{"formula": "rhombohedral Cs4KLiFe2F12", "sg": "R-3m, no. 166", "case": "Mn_Fe, 1 in every 4 substituted", "xc": "r2SCAN", "net spin magnetic moment per cell [μB]": 19, "max. atomic spin moment m_s [μB]": 4.142}
{"formula": "tetragonal TiNb7 (100)", "sg": "I4/mmm, no. 139", "case": "t_film = 11.5 Å", "xc": "r2SCAN+SOC", "D(E) averaged from about 0.2 eV below to about 0.2 eV above E_F [states/eV per atom]": 1.452}
{"formula": "tetragonal Al2PSb", "sg": "I-42d, no. 122", "case": "S_Sb, 1 in every 10 substituted", "xc": "PET-OMat-S (machine-learned potential)", "ΔE_sub [eV]": -0.91}
{"formula": "tetragonal RbMgSb (100)", "sg": "P4/nmm, no. 129", "case": "t_film = 21.8 Å", "xc": "LDA", "electron affinity χ [eV]": 2.73}
{"formula": "orthorhombic Cd2HgSeTe2 (010)", "sg": "Cmc2_1, no. 36", "case": "t_film = 11.7 Å", "xc": "HSE12", "computed minimum direct band gap [eV]": 1.939}
{"formula": "monoclinic MoIr5 (110)", "sg": "C2/m, no. 12", "case": "t_film = 10.4 Å", "xc": "PBEsol", "surface energy per unit area [J/m2]": 3.52}
{"formula": "triclinic Sn4GeSi7", "sg": "P1, no. 1", "case": "Al_Sn (site 2 of 4), 1 in every 12 substituted", "xc": "PBEsol", "D(E) averaged from about 0.4 eV below to about 0.4 eV above E_F [states/eV per atom]": 0.082}
{"formula": "monoclinic Fe4Pt2Pd2Ni", "sg": "C2/m, no. 12", "xc": "EAM (force field)", "remark": "doubtful: it relaxed to a cell whose proportions differ from the given one's by over 8%", "average volume per atom [Å3/atom]": 12.7}
{"formula": "monoclinic Ag2Sn", "sg": "C2/m, no. 12", "case": "Si_Sn, 1 in every 12 substituted", "xc": "HSEsol", "D(E) averaged from about 0.4 eV below to about 0.4 eV above E_F [states/eV per atom]": 0.285}
{"formula": "tetragonal BaBiS2F (100)", "sg": "P4/nmm, no. 129", "case": "t_film = 8.4 Å", "xc": "HISS+SOC", "remark": "doubtful: it includes the strain energy of another functional's geometry", "surface energy per unit area [J/m2]": 0.28}
{"formula": "tetragonal Ti4CuBi2", "sg": "I4/mcm, no. 140", "xc": "HSE06", "D(E) averaged from about 0.4 eV below to about 0.4 eV above E_F [states/eV per atom]": 0.819}
{"formula": "orthorhombic LaRu2GeN (100)", "sg": "Cmcm, no. 63", "case": "t_film = 5.9 Å", "xc": "PET-MAD-S 1.6 (machine-learned potential)", "surface energy per unit area [J/m2]": 1.77}
{"formula": "trigonal Ba3AlSn2O9", "sg": "P-3m1, no. 164", "case": "V_O^0 (next to 2 Sn), 30-atom simulation cell", "xc": "r2SCAN", "D(E) averaged from about 0.4 eV below to about 0.4 eV above E_F [states/eV per atom]": 0.012}
{"formula": "orthorhombic NbPtPd4", "sg": "Cmmm, no. 65", "xc": "r2SCAN", "formation energy per atom [eV/atom]": -0.42}
{"formula": "trigonal NaNiO6I", "sg": "P312, no. 149", "case": "I_i^0, relative to the pure elements, supercell of 27 atoms", "xc": "PBEsol", "formation energy E_f [eV]": 2.44}
{"formula": "orthorhombic CuGe2As3 (010)", "sg": "Imm2, no. 44", "case": "t_film = 5.9 Å", "xc": "LDA", "D(E) averaged from about 0.2 eV below to about 0.2 eV above E_F [states/eV per atom]": 0.217}
{"formula": "wurtzite-stannite Ag2ZnSiS4", "case": "Ga_Si, 1 in every 4 substituted", "xc": "r2SCAN", "ΔE_sub [eV]": 0.71}
{"formula": "LiMgN", "sg": "F-43m", "case": "Cd substituting for Li, 1 in 16", "xc": "r2SCAN", "unit-cell edge length a [angstrom]": 5.021, "doped-site bond distance d_avg, averaged over the 4 nearest neighbours [angstrom]": 2.309, "atomic volume change ΔΩ/Ω_0 [%]": 3.822}
{"formula": "monoclinic ZrW2MoSe5S3", "sg": "Pm, no. 6", "xc": "optB88-vdW", "D(E) averaged from about 0.4 eV below to about 0.4 eV above E_F [states/eV per atom]": 0.318}
{"formula": "tetragonal Ta2Se", "sg": "P4/nmm, no. 129", "case": "N_Se, 1 in every 8 substituted", "xc": "rVV10", "ΔE_sub [eV]": -0.21}
{"formula": "CrPt", "sg": "P4/mmm", "xc": "PBEsol", "remark": "not the ground state", "D(E) averaged from about 0.4 eV below to about 0.4 eV above E_F [states/eV per atom]": 1.163, "degree of spin polarisation around E_F [%]": 24.28, "max. atomic spin moment m_s [μB]": 0.757, "measured": "CrPt (CuAu (L1_0) type, P4/mmm): ordered moment 2.24 μB (for Cr, 298 K, neutron diffraction)"}
{"formula": "Sc2Au4ZnGa", "sg": "R-3m", "case": "(11-20) surface, 4.6 Å film", "xc": "HISS", "computed band-gap energy [eV]": 0.00}
{"formula": "Mg4La2PtAg", "sg": "Amm2", "case": "(110) surface, 7.8 Å film", "xc": "HSEsol", "D(E) averaged from about 0.2 eV below to about 0.2 eV above E_F [states/eV per atom]": 0.578}
{"formula": "majindeite (Mg2Mo3O8)", "case": "Bi_Mo, 1 in every 6 substituted", "xc": "HSE06", "remark": "doubtful: it includes the strain energy of another functional's geometry", "ΔE_sub [eV]": 5.78}
{"formula": "Y3Co2Zn", "sg": "P4/mmm", "case": "(110) surface, 4.7 Å film", "xc": "r2SCAN", "D(E) averaged from about 0.2 eV below to about 0.2 eV above E_F [states/eV per atom]": 0.849, "degree of spin polarisation around E_F [%]": -33.56, "max. atomic spin moment m_s [μB]": 1.314}
{"formula": "monoclinic RbVOBr4", "sg": "C2, no. 5", "xc": "HSE06+D3(BJ)", "computed energy gap between occupied and unoccupied states [eV]": 1.945}
{"formula": "trigonal YCo2P2", "sg": "P-3m1, no. 164", "case": "C_P, 1 in every 12 substituted", "xc": "PET-OMat-S (machine-learned potential)", "ΔE_sub [eV]": 2.43}
{"formula": "orthorhombic NbW4Mo (010)", "sg": "Amm2, no. 38", "case": "t_film = 6.3 Å", "xc": "r2SCAN", "mean nearest-neighbour (NN) spacing [angstrom]": 2.530, "slab thickness between the outermost nuclei [angstrom]": 4.762, "smallest interatomic separation [angstrom]": 2.434}
{"formula": "triclinic Si3Ge2Sn", "sg": "P1, no. 1", "case": "V_Si^0 (site 4 of 6), 48-atom simulation cell", "xc": "HSE06", "computed energy gap between occupied and unoccupied states [eV]": 0.000}
{"formula": "ZnO", "sg": "P3m1", "case": "Cd substituting for Zn (site 6 of 6), 1 in 18", "xc": "HSE06", "computed largest energy gap near the Fermi level [eV]": 2.303, "computed energy gap between occupied and unoccupied states [eV]": 2.303, "measured": "undoped ZnO (P63mc): band gap 3.4 eV (0 K)"}
{"formula": "rhombohedral Sc2TeS", "sg": "R3m, no. 160", "xc": "HSE06", "remark": "doubtful: the average over energy may be far from the value at the Fermi level itself, and can even change the other way", "D(E) averaged from about 0.4 eV below to about 0.4 eV above E_F [states/eV per atom]": 0.278}
{"formula": "orthorhombic Pt6Ni5P (001)", "sg": "Immm, no. 71", "case": "t_film = 17.2 Å", "xc": "r2SCAN", "mean nearest-neighbour (NN) spacing [angstrom]": 2.465, "slab thickness between the outermost nuclei [angstrom]": 15.73, "smallest interatomic separation [angstrom]": 2.237}